Calculated properties

| Formula | Symmetry | Functional | Total magnetic moment per atom [μ_B/atom] |
|---|---|---|---|
| monoclinic Br2O2Sr | C2/m | r2SCAN+rVV10 | 0.00 |
| orthorhombic Co6MnTi5 | Cmmm | r²SCAN | 0.72 |